monoclinic zirconium oxide (P2₁/c), Ag_{Zr} defect, charge -2, spin 1/2, about C1 symmetry, nucleus: O with 3 Zr at 2.15 to 2.23 Å and 1 Ag at 2.21 Å, 2.21 Å from the atom with the most spin
functional: HSE
isotropic hyperfine interaction with the oxygen-17 nucleus: -50.9 MHz
uniaxial hyperfine constant b of the oxygen-17 nucleus (A∥ = a + 2b): -20.6 MHz
nuclear quadrupole coupling constant of ¹⁷O: -1.97 MHz
η_EFG: 0.28
integrated spin magnetization in the atom's Voronoi volume: 0.120 electrons
local s-channel spin population (PAW-sphere projection): 0.007 electrons

an O vacancy near the interface of SiO2 on 4H-SiC(11-20), 1.2 Å into the amorphous SiO2 from interface 1, total charge 0, reaction: Si-Si + H2 → Si-H + H-Si
functional: RPBE
remark: one path at one site in one model; not checked against measurements
relative energy of the initial state (zero: separated neutral site and H₂ gas molecule): 0.21 eV
apparent reaction barrier measured from the isolated neutral site and gaseous H₂: 1.73 eV
final-state energy relative to the isolated neutral site and gas-phase H₂: -0.37 eV

the reaction HCOOH* → HCO* + OH* on Ru(0001) precovered with 2.9 CH2CHCH2 per nm², 1.02 nm² cell
functional: rev-vdW-DF2
remark: this method missed its lab check on clean surfaces' barriers; any barrier to entering the layer is left out
transition-state energy relative to the gas-phase reactant: -0.61 eV

clean Si0.5Ge0.5(001)-2×1, band of the Si-H stretch of SiH3 bonded to Si (the lower in wavenumber of 2 such; one mode per cell) at the reacting site after the step Si2H6(g) → Si2H5* + H* (at the two atoms of one dimer (bare Si and bare Si)), 2.5 nm² cell
functional: GGA-PBEsol
remark: not checked against measurements; the product may have lower forms; rough, from few k-points
IR intensity per cell summed over both in-plane directions: 220 km/mol

2H-tungsten(IV) selenide, (Cl_{Se}–P_{Se}) defect complex, 2H polytype, at the measured lattice, charge 0, C3v symmetry, local vibrational mode: the 2nd highest of 2, 2-fold degenerate
functional: RPBE
ω_harm: 337 cm-1

tetragonal strontium titanium oxide, Cu_{Ti} defect, μ_tot(q = 0) = 1 μB, μ_tot(q = -1) = 2 μB, q = 0 in a metastable atomic configuration
functional: HSE
remark: may be a broken-symmetry spin state; depends on the cell's size; the host itself traps this carrier about as well; may include a distortion of the host itself
charge-state transition level (-1/0) referenced to the VBM: 0.17 eV
charge-state transition level (-1/0) under the CBM: 3.18 eV

zinc blende cadmium(II) telluride (F4̄3m), V_{Cd} defect, net magnetization 0 μB (q = 0), 1 μB (q = -1)
functional: DD-r2SCAN
remark: one charge is never the lowest (negative U); one vibration describes it poorly; from an extrapolated curve; such values missed their lab check
Huang–Rhys factor on the q = 0 potential energy surface, starting from the q = -1 structure: 64

tantalum disilicide (TaSi₂) (P6₂22), free-standing 1.31 nm thick (0001) film, 6-layer slab
functional: r²SCAN
electronic density of states at the Fermi energy, N(EF): 0.660 states/(eV atom)

Si(110):H (1 H per top Si), etch step F2(g) → F (on the site's neighbour Si) + F (on the site's own Si), with the surface's Si-Si (the named bond) parted (the first reaction of F2 near the Si-Si chain bond of (*Si)(*SiH)2SiH), lateral cell size: 1.25 nm²
functional: r2SCAN+rVV10
remark: this method missed its lab check on barriers; another bond may react more easily; no saddle was found
E_act (measured from the beginning of the reaction pathway): 0.00 eV

aqueous ligand substitution [As(H₂PO₄)(OH)₂] + H₃PO₄ → [As(H₂PO₄)₂(OH)] + H₂O, ligand, in any protonation state: phosphate
functional: PBE0-D3(BJ)/SMD//B3LYP-D4 with 12 explicit outer waters
remark: not checked against measurements, and ωB97M-V/SMD's mean absolute error on binding constants is 2.5 log units
base-10 logarithm of the equilibrium constant at 25 °C: -1.8

unsupported (001) nanosheet comprising 6 cationic layers of t-HfO₂ (P42/nmc), 2 adsorbed H₂O per face per 25 Å² surface unit cell, indices based on a 3.6 × 3.6 × 5.2 Å unit cell
functional: r2SCAN+rVV10
remark: not checked against measurements; the film left that phase as it relaxed, and what it became depends on the search
mean cation q_Bader (cation layer 1 from the surface, two-face average): 2.64 e
mean cation q_Bader (cation layer 2 from the surface, two-face average): 2.65 e
mean cation q_Bader (cation layer 3 from the surface, two-face average): 2.65 e

amorphous SiO2 with 2.1 OSiMe3 and 2.1 OH per nm², Hf atom (in C4H13HfO4; bonded to 4 O, and to 2 O of the surface) of reacted Hf(OMe)4 (turned into C4H13HfO4 (with H from the slab, on O)), coverage 0.69 per nm²
functional: r2SCAN+rVV10
remark: one small patch, and a learned potential made the glass; the surface is metastable, as it has a lower form; other products may be lower
shortest Hf-O bond distance: 1.93 angstrom
longest Hf-O bond distance: 2.37 angstrom
shortest Hf(adsorbate)–O(surface) bond length: 2.08 angstrom
length of the longest bond from hafnium to surface oxygen: 2.43 angstrom
height above the topmost non-hydrogen atom of the adsorbate-free surface: -1.9 angstrom

O_i at the a-SiO₂/a-InGaZnO₄ interface (model no. 2), 5.2 Å from interface 2 in a-InGaZnO₄, bonded to 1 O for q = +2 and to 1 Si + 2 Zn for q = -2
functional: HSE
remark: one site in one model; a metastable level; the glass itself may hold the carrier; the defect moves or rebonds away from this site; its depth differs with its charge; this method missed its lab check; includes rebonding
ΔQ = (Σ mi ΔR_i²)^½ between charge states 0 and -1: 21.8 amu^½ Å

pentatitanium trisilicide (Ti₅Si₃) (P6₃/mcm), Cr_{Si} defect
functional: optB86b-vdW on r2SCAN geometries
atomic magnetic moment of chromium: 0 Bohr magnetons

quartz-type germanium oxide, (F_{O}–Y_{Ge}) defect complex, charge +1, spin 1/2, about C1 symmetry, nucleus: Ge with 4 O at 1.73 to 1.74 Å, 4.41 Å from the atom with the most spin
functional: r2SCAN on HSE06 geometries
remark: the isotropic part lacks core polarization
isotropic component of the germanium-73 hyperfine tensor: 1.02 MHz
anisotropic ⁷³Ge hyperfine coupling constant b (A∥ = a + 2b): -0.02 MHz

reaction Ni(dmap)2* → Ni(dmap)* + dmap* on Ni/Si-terminated NiSi(111) precovered with 1.3 dmap per nm², 1.54 nm² cell, dmap: 1-dimethylamino-2-propoxide
functional: optB88-vdW//rev-vdW-DF2
remark: the same calculation in rev-vdW-DF2 missed its lab check on clean surfaces' barriers; an earlier saddle may be higher
Ea from the adsorbed reactant: 0.41 eV
transition-state energy relative to the gas-phase reactant: -4.27 eV
change in transition-state energy from the clean surface, with both energies relative to the gas: 0.36 eV

amorphous Ga-Zn-O with Ga:Zn = 1:2, O atom (bonded to 1 Ga and 3 Zn; 3.72 Å from the defect) at interstitial H (charge -1; as a hydroxyl; nearest metals Zn at 2.5 Å, Ga at 2.5 Å, Zn at 2.6 Å, Zn at 2.7 Å and Zn at 3.0 Å)
functional: r²SCAN
remark: not checked against measurements; a learned potential made the glass; metals trap two of the electrons, and in HSE06 such forms are almost never as stable as charge +1; includes a lasting rearrangement of the glass; without the cell's charged background, about 0.2 eV higher per unit of positive charge; with the core hole its sign may differ
O 1s XPS binding energy shift (initial-state approximation) referenced to the mean of all O sites in the defect-free film: 0.22 eV
initial-state O 1s core-level binding energy shift relative to the same atom in the defect-free structure: 0.14 eV

gaseous GaMe(NHtBu), name: (tert-butylamido)(methyl)gallium
functional: G0W0@ωB97X-D3(BJ)//ωB97X-D3(BJ)
remark: not checked against measurements
EB of occupied level 19 (numbered from the HOMO, degenerate levels grouped): 25.4 eV
EB of occupied level 20 (numbered from the HOMO, degenerate levels grouped): 25.4 eV
EB of occupied level 21 (numbered from the HOMO, degenerate levels grouped): 27.1 eV
EB of occupied level 22 (numbered from the HOMO, degenerate levels grouped): 27.1 eV

gaseous SbCl2(NCO), name: dichloro(isocyanato)antimony
functional: G0W0@ωB97X-D3(BJ)//ωB97X-D3(BJ)
EB of occupied level 1 (numbered from the HOMO, degenerate levels grouped): 11.0 eV

C2H4 adsorbed on a free monolayer of h-BN, coverage 0.74 per nm², intact
functional: HSE06-D3//r2SCAN+rVV10
remark: not checked against measurements
adsorption energy E_ads (negative = exothermic): -0.21 eV

polar Pca2₁ HfO₂ containing La on 12.5% of cation sites together with compensating O-site vacancies on 3.12% of O sites, (001)-oriented film at 0% biaxial strain, single Hf₂₈La₄O₆₂ special quasirandom structure, lowest unconstrained polarization-switching path found for 32 formula units
functional: r2SCAN+rVV10
remark: not checked against measurements
barrier height for polarization switching: 81.3 meV per formula unit

β-ZrF4(100) with one added ZrF4 unit, reaction Zr* + 4 F* + 2 CF3COOH(g) → ZrF2(CF3COO)2(g) + 2 HF(g) at the added Zr atom (originally bonded to 6 F), 1.54 nm² cell
functional: r2SCAN+rVV10
remark: this method missed its lab check on which materials etch
net reaction energy per atom removed: 2.47 eV

gaseous SbO2Br, name: bromodioxoantimony
functional: binary-encounter-Bethe (BEB) theory on G0W0 levels//ωB97X-D3(BJ)
remark: not checked against measurements
σ_ion (total, electron impact, 12 eV): 0.0922 Å²
σ_ion (total, electron impact, 15 eV): 1.43 Å²
σ_ion (total, electron impact, 20 eV): 3.94 Å²
σ_ion (total, electron impact, 30 eV): 7.31 Å²
σ_ion (total, electron impact, 50 eV): 10.2 Å²
σ_ion (total, electron impact, 70 eV): 10.8 Å²

(0001) surface of β-Si₃N₄ covered with NH₂ (6.0 nm⁻²) and NH (6.0 nm⁻²), reaction N-AlMe(OiPr)* + N2H4 → N-Al(OiPr)(NHNH2)* + CH4 (co-reactant's ligand exchange; following N-H* + AlMe2(OiPr) → N-AlMe(OiPr)* + CH4; the grafted Al is bonded to one N and two NH2 of the surface), computational cell spanning 1.50 nm^2
functional: HSE06-D3(BJ)//r2SCAN+rVV10 with a ωB97M-V cluster correction
remark: r2SCAN+rVV10 missed its lab check on barriers; a lower path may exist
intrinsic activation energy (adsorbed state to transition state): 1.49 eV
energy of the transition state with respect to the infinitely separated reactants: 0.98 eV
reverse reaction barrier, measured from an intermediate: 2.21 eV